Calculated properties

Boltzmann equation in the hybrid HSE06, with O's mass set to 89 run on Y2O2(O2) (C2/m), temperature: 300, mass of: O, mass: 89.0 finished: share of the lattice thermal conductivity that is tunnelling between modes at 300 K by the Boltzmann equation in HSE06, with one element's mass changed = 1.81 %, share of the heat-carrying phonons' scattering that is by four-phonon collisions at 300 K by the Boltzmann equation in HSE06, with one element's mass changed = 5.3 %, free path beyond which half of the heat is carried at 300 K by the Boltzmann equation in HSE06, with one element's mass changed = 24.2 nm, lattice thermal conductivity along a at 300 K by the Boltzmann equation in HSE06, with one element's mass changed = 10.17 W/(m K), lattice thermal conductivity along b at 300 K by the Boltzmann equation in HSE06, with one element's mass changed = 9.41 W/(m K), lattice thermal conductivity along c at 300 K by the Boltzmann equation in HSE06, with one element's mass changed = 10.21 W/(m K)
Boltzmann equation in the hybrid HSE06, with Cd's mass set to 65.4 run on Cd4SeS3 (R3m), temperature: 300, mass of: Cd, mass: 65.4 finished: share of the lattice thermal conductivity that is tunnelling between modes at 300 K by the Boltzmann equation in HSE06, with one element's mass changed = 2.00 %, share of the heat-carrying phonons' scattering that is by four-phonon collisions at 300 K by the Boltzmann equation in HSE06, with one element's mass changed = 24.0 %, free path beyond which half of the heat is carried at 300 K by the Boltzmann equation in HSE06, with one element's mass changed = 139.5 nm, lattice thermal conductivity along a at 300 K by the Boltzmann equation in HSE06, with one element's mass changed = 9.99 W/(m K), lattice thermal conductivity along b at 300 K by the Boltzmann equation in HSE06, with one element's mass changed = 9.99 W/(m K), lattice thermal conductivity along c at 300 K by the Boltzmann equation in HSE06, with one element's mass changed = 8.46 W/(m K)
Boltzmann equation in the hybrid HSE06, with P's mass set to 121.8 run on In2AlP3 (I-4m2), temperature: 300, mass of: P, mass: 121.8 finished: share of the lattice thermal conductivity that is tunnelling between modes at 300 K by the Boltzmann equation in HSE06, with one element's mass changed = 0.20 %, share of the heat-carrying phonons' scattering that is by four-phonon collisions at 300 K by the Boltzmann equation in HSE06, with one element's mass changed = 10.0 %, free path beyond which half of the heat is carried at 300 K by the Boltzmann equation in HSE06, with one element's mass changed = 291.8 nm, lattice thermal conductivity along a at 300 K by the Boltzmann equation in HSE06, with one element's mass changed = 27.48 W/(m K), lattice thermal conductivity along b at 300 K by the Boltzmann equation in HSE06, with one element's mass changed = 27.48 W/(m K), lattice thermal conductivity along c at 300 K by the Boltzmann equation in HSE06, with one element's mass changed = 18.35 W/(m K)
Boltzmann equation in the hybrid HSE06, with Cu's mass set to 300 run on delafossite CuInO2, temperature: 300, mass of: Cu, mass: 300.0 finished: share of the lattice thermal conductivity that is tunnelling between modes at 300 K by the Boltzmann equation in HSE06, with one element's mass changed = 0.35 %, share of the heat-carrying phonons' scattering that is by four-phonon collisions at 300 K by the Boltzmann equation in HSE06, with one element's mass changed = 7.5 %, free path beyond which half of the heat is carried at 300 K by the Boltzmann equation in HSE06, with one element's mass changed = 117.0 nm, lattice thermal conductivity along a at 300 K by the Boltzmann equation in HSE06, with one element's mass changed = 20.94 W/(m K), lattice thermal conductivity along b at 300 K by the Boltzmann equation in HSE06, with one element's mass changed = 20.94 W/(m K), lattice thermal conductivity along c at 300 K by the Boltzmann equation in HSE06, with one element's mass changed = 36.65 W/(m K)
Boltzmann equation in the hybrid HSE06, with Sr's mass set to 137.3 run on SrCu2O2 (I4_1/amd), temperature: 300, mass of: Sr, mass: 137.3 finished: share of the lattice thermal conductivity that is tunnelling between modes at 300 K by the Boltzmann equation in HSE06, with one element's mass changed = 16.66 %, share of the heat-carrying phonons' scattering that is by four-phonon collisions at 300 K by the Boltzmann equation in HSE06, with one element's mass changed = 19.2 %, free path beyond which half of the heat is carried at 300 K by the Boltzmann equation in HSE06, with one element's mass changed = 9.9 nm, lattice thermal conductivity along a at 300 K by the Boltzmann equation in HSE06, with one element's mass changed = 1.91 W/(m K), lattice thermal conductivity along b at 300 K by the Boltzmann equation in HSE06, with one element's mass changed = 1.91 W/(m K), lattice thermal conductivity along c at 300 K by the Boltzmann equation in HSE06, with one element's mass changed = 1.94 W/(m K)
Boltzmann equation in the hybrid HSE06, with Ca's mass set to 7 run on Ca2Si5N8 (Cc), temperature: 300, mass of: Ca, mass: 7.0 finished: share of the lattice thermal conductivity that is tunnelling between modes at 300 K by the Boltzmann equation in HSE06, with one element's mass changed = 6.69 %, share of the heat-carrying phonons' scattering that is by four-phonon collisions at 300 K by the Boltzmann equation in HSE06, with one element's mass changed = 11.4 %, free path beyond which half of the heat is carried at 300 K by the Boltzmann equation in HSE06, with one element's mass changed = 145.9 nm, lattice thermal conductivity along a at 300 K by the Boltzmann equation in HSE06, with one element's mass changed = 13.46 W/(m K), lattice thermal conductivity along b at 300 K by the Boltzmann equation in HSE06, with one element's mass changed = 9.94 W/(m K), lattice thermal conductivity along c at 300 K by the Boltzmann equation in HSE06, with one element's mass changed = 12.86 W/(m K)
Boltzmann equation in the hybrid HSE06, with Ga's mass set to 52 run on GaVO4 (Cmcm), temperature: 300, mass of: Ga, mass: 52.0 finished: share of the lattice thermal conductivity that is tunnelling between modes at 300 K by the Boltzmann equation in HSE06, with one element's mass changed = 3.48 %, share of the heat-carrying phonons' scattering that is by four-phonon collisions at 300 K by the Boltzmann equation in HSE06, with one element's mass changed = 4.0 %, free path beyond which half of the heat is carried at 300 K by the Boltzmann equation in HSE06, with one element's mass changed = 41.0 nm, lattice thermal conductivity along a at 300 K by the Boltzmann equation in HSE06, with one element's mass changed = 15.04 W/(m K), lattice thermal conductivity along b at 300 K by the Boltzmann equation in HSE06, with one element's mass changed = 11.29 W/(m K), lattice thermal conductivity along c at 300 K by the Boltzmann equation in HSE06, with one element's mass changed = 9.73 W/(m K)
Boltzmann equation in the hybrid HSE06, with Sr's mass set to 137.3 run on pekovite (SrSi2B2O8), temperature: 300, mass of: Sr, mass: 137.3 finished: share of the lattice thermal conductivity that is tunnelling between modes at 300 K by the Boltzmann equation in HSE06, with one element's mass changed = 11.55 %, share of the heat-carrying phonons' scattering that is by four-phonon collisions at 300 K by the Boltzmann equation in HSE06, with one element's mass changed = 7.5 %, free path beyond which half of the heat is carried at 300 K by the Boltzmann equation in HSE06, with one element's mass changed = 40.6 nm, lattice thermal conductivity along a at 300 K by the Boltzmann equation in HSE06, with one element's mass changed = 4.99 W/(m K), lattice thermal conductivity along b at 300 K by the Boltzmann equation in HSE06, with one element's mass changed = 5.29 W/(m K), lattice thermal conductivity along c at 300 K by the Boltzmann equation in HSE06, with one element's mass changed = 4.24 W/(m K)
Boltzmann equation in the hybrid HSE06, with Si's mass set to 103.3 run on stishovite (SiO2), temperature: 300, grain: 20, mass of: Si, mass: 103.3 finished: share of the lattice thermal conductivity that is tunnelling between modes at 300 K by the Boltzmann equation in HSE06, with one element's mass changed = 0.34 %, share of the heat-carrying phonons' scattering that is by four-phonon collisions at 300 K by the Boltzmann equation in HSE06, with one element's mass changed = 2.3 %, free path beyond which half of the heat is carried at 300 K by the Boltzmann equation in HSE06, with one element's mass changed = 70.8 nm, lattice thermal conductivity along a at 300 K by the Boltzmann equation in HSE06, with one element's mass changed = 50.71 W/(m K), lattice thermal conductivity along b at 300 K by the Boltzmann equation in HSE06, with one element's mass changed = 50.71 W/(m K), lattice thermal conductivity along c at 300 K by the Boltzmann equation in HSE06, with one element's mass changed = 86.81 W/(m K)
Boltzmann equation in the hybrid HSE06, with Cd's mass set to 24.3 run on Mg4CdSe5 (R3m), temperature: 300, mass of: Cd, mass: 24.3 finished: share of the lattice thermal conductivity that is tunnelling between modes at 300 K by the Boltzmann equation in HSE06, with one element's mass changed = 1.24 %, share of the heat-carrying phonons' scattering that is by four-phonon collisions at 300 K by the Boltzmann equation in HSE06, with one element's mass changed = 17.5 %, free path beyond which half of the heat is carried at 300 K by the Boltzmann equation in HSE06, with one element's mass changed = 98.7 nm, lattice thermal conductivity along a at 300 K by the Boltzmann equation in HSE06, with one element's mass changed = 18.03 W/(m K), lattice thermal conductivity along b at 300 K by the Boltzmann equation in HSE06, with one element's mass changed = 18.03 W/(m K), lattice thermal conductivity along c at 300 K by the Boltzmann equation in HSE06, with one element's mass changed = 13.82 W/(m K)
Boltzmann equation in the hybrid HSE06, with Nb's mass set to 180.9 run on CaNb2O6 (Pbcn), temperature: 300, mass of: Nb, mass: 180.9 finished: share of the lattice thermal conductivity that is tunnelling between modes at 300 K by the Boltzmann equation in HSE06, with one element's mass changed = 13.86 %, share of the heat-carrying phonons' scattering that is by four-phonon collisions at 300 K by the Boltzmann equation in HSE06, with one element's mass changed = 6.7 %, free path beyond which half of the heat is carried at 300 K by the Boltzmann equation in HSE06, with one element's mass changed = 21.9 nm, lattice thermal conductivity along a at 300 K by the Boltzmann equation in HSE06, with one element's mass changed = 2.63 W/(m K), lattice thermal conductivity along b at 300 K by the Boltzmann equation in HSE06, with one element's mass changed = 2.62 W/(m K), lattice thermal conductivity along c at 300 K by the Boltzmann equation in HSE06, with one element's mass changed = 5.13 W/(m K)
Boltzmann equation in the hybrid HSE06, with Sr's mass set to 137.3 run on Sr2ZnS3 (Pnma), temperature: 300, mass of: Sr, mass: 137.3 finished: share of the lattice thermal conductivity that is tunnelling between modes at 300 K by the Boltzmann equation in HSE06, with one element's mass changed = 10.15 %, share of the heat-carrying phonons' scattering that is by four-phonon collisions at 300 K by the Boltzmann equation in HSE06, with one element's mass changed = 8.7 %, free path beyond which half of the heat is carried at 300 K by the Boltzmann equation in HSE06, with one element's mass changed = 21.8 nm, lattice thermal conductivity along a at 300 K by the Boltzmann equation in HSE06, with one element's mass changed = 1.29 W/(m K), lattice thermal conductivity along b at 300 K by the Boltzmann equation in HSE06, with one element's mass changed = 2.37 W/(m K), lattice thermal conductivity along c at 300 K by the Boltzmann equation in HSE06, with one element's mass changed = 1.15 W/(m K)